CsYSe2 in R3m, #160, constrained to the CsScSe2 lattice by PBEsol (remark: without LO-TO splitting) → highest-frequency Γ mode without LO–TO splitting 232 cm-1